First-principles data

Formula	Space group	Theory	Density [g/cm³]	Energy above competing phases [meV/atom]	Cohesive energy [eV/atom]
ZnBe₂SeS₂	Cmc2₁	r2SCAN+rVV10	3.75	49	4.10